Calculated properties

Formula; System; Theory; Remark; Decadic logarithm of the reactive sticking coefficient at 300 °C in the absence of blocking by the layer
reaction Ru(C2H5)Cp(CO)2* → Ru(cyclo[CCHCHCHCH])(C2H5)(CO)2* + H* on Ru(10-15) precovered with 8.9 O per nm²; 1.69 nm² cell; harmonic transition-state theory on r2SCAN+rVV10//rev-vdW-DF2; "the same calculation in rev-vdW-DF2 missed its lab check on clean surfaces' barriers; the layer has a lower arrangement that the search missed; the layer rearranges into a higher form than its reference, and a lower one may exist; the search may have missed a lower arrangement of the layer; may be too fast, as any rise to the separated fragments isn't counted"; 0.0